Computed values

[r²SCAN] rhombohedral Al3GaCdZnO8 in R3m, rhombohedral, -1.5% biaxial strain in the (0001) plane: directionally averaged hole effective mass (harmonic mean) = 1.026 m_0
[GGA-PBEsol] SnSiO4 in Cmmm, +0.8% biaxial strain in the (001) plane: lowest zone-center optical phonon frequency (negative if imaginary) = 140.4 cm⁻¹